DFT results

Calculations on PtNi₇ (No. 65) with r²SCAN yield an average DOS within approximately ±0.2 eV of the Fermi level of 1.248 states/eV per atom, a near-EF spin polarization of -78.29 % and a maximum spin magnetic moment on a single atom of 0.770 Bohr magnetons.

Calculations on V₃WCN₂ (No. 44) (on the lattice of Nb3WCN2) with BEEF-vdW yield an average DOS within approximately ±0.2 eV of the Fermi level of 0.792 states/eV per atom.

With r²SCAN, we obtain for Pd₂Al₃ (No. 194) an average DOS within approximately ±0.2 eV of the Fermi level of 0.391 states/eV per atom.

Calculations on LaAlO (P4/nmm) (+2% biaxial strain in the (001) plane) with GGA-PBEsol yield an average DOS within approximately ±0.2 eV of the Fermi level of 0.543 states/eV per atom, a strain energy of 5.876 meV per atom and a mean in-plane stress σ∥ (positive = tensile) of 2.138 GPa.

Calculations on Pt₃Pd₄Cu (No. 139) (at 15 GPa) with HSE yield an average DOS within approximately ±0.2 eV of the Fermi level of 0.768 states/eV per atom.

Calculations on half-Heusler MgCuSb (+3% biaxial strain in the (001) plane) with LDA yield an average DOS within approximately ±0.2 eV of the Fermi level of 0.158 states/eV per atom, a Fermi velocity averaged over the Fermi surface of 6.471 10⁵ m/s, a strain energy of 12.33 meV per atom and a mean in-plane stress σ∥ (positive = tensile) of 3.251 GPa.

With GGA-PBEsol, we obtain for In₅CN₄ (No. 87) (+1.5% biaxial strain in the (110) plane) an average DOS within approximately ±0.2 eV of the Fermi level of 0.459 states/eV per atom, a strain energy of 4.895 meV per atom and a mean in-plane stress σ∥ (positive = tensile) of 4.238 GPa.

Calculations on Ti3Mo4 (I4/mmm) (on the lattice of V3Mo4) with r²SCAN yield an average DOS within approximately ±0.2 eV of the Fermi level of 1.210 states/eV per atom.

With r2SCAN+SOC, we obtain for Gd₃O (No. 182) an average DOS within approximately ±0.2 eV of the Fermi level of 0.682 states/eV per atom, a maximum spin magnetic moment on a single atom of 7.088 Bohr magnetons and a maximum magnitude of the site-projected orbital moment of 0.026 Bohr magnetons.

With OFR2, we obtain for SrAuCuGe₂ (No. 119) an average DOS within approximately ±0.2 eV of the Fermi level of 0.319 states/eV per atom.

With r2SCAN-L, we obtain for Ti4Mn3Rh (P4/mmm) (-1.5% uniaxial strain along [110]) (remark: doubtful: the average over energy may be far from the value at the Fermi level itself, and can even change the other way) an average DOS within approximately ±0.2 eV of the Fermi level of 0.852 states/eV per atom.

With GGA-PBEsol, we obtain for Ge₃S₂Te₄ (No. 156) (at 3 GPa) an average DOS within approximately ±0.2 eV of the Fermi level of 0.602 states/eV per atom.

Calculations on ZrSi2 (Cmcm) (+2% biaxial strain in the (010) plane) with r²SCAN yield an average DOS within approximately ±0.2 eV of the Fermi level of 0.230 states/eV per atom, a strain energy of 11.79 meV per atom and a mean in-plane stress σ∥ (positive = tensile) of 5.574 GPa.

With SCAN+rVV10, we obtain for SnReS₂Se₂ (No. 6) (at 4 GPa) an average DOS within approximately ±0.2 eV of the Fermi level of 0.572 states/eV per atom.

With r²SCAN, we obtain for Ba₂TcSe₄ (No. 139) an average DOS within approximately ±0.2 eV of the Fermi level of 0.577 states/eV per atom.

With r²SCAN, we obtain for LaY₂RhPd₂Al₃ (No. 38) (+3% uniaxial strain along [001], other dimensions held) an average DOS within approximately ±0.2 eV of the Fermi level of 0.683 states/eV per atom.

With r²SCAN, we obtain for MoRh8 (I4/mmm) (-2% biaxial strain in the (001) plane) an average DOS within approximately ±0.2 eV of the Fermi level of 0.945 states/eV per atom, a strain energy of 17.08 meV per atom and a mean in-plane stress σ∥ (positive = tensile) of -9.842 GPa.

Calculations on GeSbTe₃ (No. 160) with rev-vdW-DF2 yield an average DOS within approximately ±0.2 eV of the Fermi level of 0.558 states/eV per atom.

Calculations on Nb₃Sb₂ (No. 166) (at 1 GPa) with LDA yield an average DOS within approximately ±0.2 eV of the Fermi level of 0.695 states/eV per atom.

Calculations on LaZn₂GaAl (No. 44) (at 2 GPa) with r²SCAN yield an average DOS within approximately ±0.2 eV of the Fermi level of 0.277 states/eV per atom.

With AM05, we obtain for FeBiO (No. 166) an average DOS within approximately ±0.2 eV of the Fermi level of 0.647 states/eV per atom and a maximum spin magnetic moment on a single atom of 3.545 Bohr magnetons.

Calculations on AuZn2Sn (P4/mmm) with r²SCAN yield an average DOS within approximately ±0.2 eV of the Fermi level of 0.370 states/eV per atom, a Fermi velocity averaged over the Fermi surface of 11.86 10⁵ m/s, an elastic constant C11 of 78.05 GPa, an elastic constant C12 of 77.05 GPa, an elastic constant C13 of 73.90 GPa and an elastic constant C33 of 83.22 GPa.

Calculations on MnP-type PdGe (No. 62) with vdW-DF yield an average DOS within approximately ±0.2 eV of the Fermi level of 0.254 states/eV per atom.

With N12, we obtain for Hf₂FeIr₃ (No. 65) (-0.75% uniaxial strain along [001]) an average DOS within approximately ±0.2 eV of the Fermi level of 0.735 states/eV per atom, a near-EF spin polarization of -35.92 %, a maximum spin magnetic moment on a single atom of 1.917 Bohr magnetons, a strain energy of 0.487 meV per atom and a uniaxial normal stress (compression negative) of -1.302 GPa.